DFT results

Formula	Method	Remark	C-N distance in the transition state (breaking bond) [Å]	Magnitude of the transition state's imaginary frequency (rigid slab) [cm-1]	Net Bader charge on the adsorbate in the transition state [e]	Zero-point correction to the forward barrier [eV]
the reaction CH3NCCH2* → CH3N* + CH2C* on Al-terminated Ni2Al3(10-11)	rev-vdW-DF2	the barrier may be far too high, as the path may not begin at the reactant's lowest pose	2.27	92	-3.13	-0.10